At the PBE+D3 level, an atomically thin sheet of GaTe (gallium monotelluride) (bilayer, 180° twist, Te above a hollow site) shows a bilayer binding energy of 0.261 J m-2. At the DFT-LDA level, tetragonal Al2Co4TiTa (#123) ((1,1) superlattice) (remark: doubtful: it includes the strain energy of another functional's geometry) shows a formation enthalpy of -0.47 eV atom⁻¹. At the DFT (PBE) level, an atomically thin sheet of NbSe2 (niobium(IV) selenide) (bilayer, 180° twist, Se on top of Nb) shows a work function φ of 5.52 eV. According to DFT-LDA, orthorhombic NiPdPtFe (#47) has a DOS near E_F (about ±0.4 eV) of 1.079 states/eV per atom, a spin polarization near E_F of -47.21 % and a highest spin magnetic moment among all atomic sites of 3.120 μB. According to PET-MAD-S 1.6 (machine-learned potential), monoclinic ordered Cd0.75Zn0.25S0.5Se0.5 (#6) has a cell volume per atom of 25.4 Å³/atom. At the PET-MAD-S 1.6 (machine-learned potential) level, Al2NP (P3m1) shows a K_0 of 123 GPa. At the DFT-LDA level, an atomically thin sheet of Bi2Se2Te (bilayer, 180° twist, Se on top of Te) shows an EA of 5.05 eV. At the DFT (PBEsol) level, triclinic CuCoP4 (#2) shows a DOS near E_F (about ±0.4 eV) of 0.224 states/eV per atom.